First-principles data

TlAlSe₂ (space group I4/mcm) by r2SCAN+rVV10 → electron effective mass mn* (density of states) 0.31 m_e, effective density of states at the conduction band edge at 300 K 4.3e+18 cm^-3, gap to the next-higher conduction band 2.80 eV, effective mass of holes 0.57 m_e, density of states effective mass of holes 1.3 m_e, valence band effective density of states Nv at 300 K 3.6e+19 cm^-3
Cs₃TbAc₂Se₆ (space group C2/m) by r2SCAN+rVV10 → electron effective mass mn* (density of states) 1.1 m_e, effective density of states at the conduction band edge at 300 K 3.1e+19 cm^-3, gap to the next-higher conduction band 0.36 eV, effective mass of holes 1.2 m_e, density of states effective mass of holes 2.2 m_e, valence band effective density of states Nv at 300 K 8.2e+19 cm^-3
BaCuF₆ (space group P1̄) by DFT-r2SCAN → electron effective mass mn* (density of states) 6.9 m_e, effective density of states at the conduction band edge at 300 K 4.6e+20 cm^-3, separation between the lowest conduction band and the next one of the same spin 0.55 eV, effective mass of holes 8.1 m_e, density of states effective mass of holes 11 m_e, valence band effective density of states Nv at 300 K 9.8e+20 cm^-3
Sr3Ga2HfO8 (space group P-3m1) by DFT-r2SCAN → electron effective mass mn* (density of states) 0.43 m_e, effective density of states at the conduction band edge at 300 K 7e+18 cm^-3, gap to the next-higher conduction band 1.21 eV, effective mass of holes 6.6 m_e, density of states effective mass of holes 9.5 m_e, valence band effective density of states Nv at 300 K 7.4e+20 cm^-3
Ba₆P₂NBr₃ (space group C2/m) by r2SCAN+rVV10 → electron effective mass mn* (density of states) 1.2 m_e, effective density of states at the conduction band edge at 300 K 3.1e+19 cm^-3, gap to the next-higher conduction band 0.31 eV, effective mass of holes 9.6 m_e, density of states effective mass of holes 15 m_e, valence band effective density of states Nv at 300 K 1.4e+21 cm^-3
Li₂AgLaBr₆ (space group R3) by r2SCAN+rVV10 → electron effective mass mn* (density of states) 49 m_e, effective density of states at the conduction band edge at 300 K 8.7e+21 cm^-3, gap to the next-higher conduction band 0.01 eV, effective mass of holes 2.8 m_e, density of states effective mass of holes 4.4 m_e, valence band effective density of states Nv at 300 K 2.3e+20 cm^-3
MnS₂ (space group P2₁/c) by DFT-r2SCAN → electron effective mass mn* (density of states) 5.2 m_e, effective density of states at the conduction band edge at 300 K 3e+20 cm^-3, gap to the next-higher conduction band 0.00 eV, effective mass of holes 3.7 m_e, density of states effective mass of holes 12 m_e, valence band effective density of states Nv at 300 K 1.1e+21 cm^-3
MgCd3Cl8 (space group R-3m) by r2SCAN+rVV10 → electron effective mass mn* (density of states) 0.40 m_e, effective density of states at the conduction band edge at 300 K 6.3e+18 cm^-3, gap to the next-higher conduction band 0.64 eV, effective mass of holes 2.8 m_e, density of states effective mass of holes 9.6 m_e, valence band effective density of states Nv at 300 K 7.5e+20 cm^-3